Computed values

With r2SCAN, we obtain for Pd9B (P-1, triclinic) a mass density of 11.25 g/cm3, a formation energy with respect to competing phases of 9 meV/atom, a cohesive energy of the solid of 4.44 eV/atom and a density of states at the Fermi energy of 1.09 per eV per atom.
With r2SCAN, we obtain for the (10-10) face of Hf3Nb2Ga3 (P63/mcm, hexagonal) a surface energy per unit area of 2.12 J/m^2.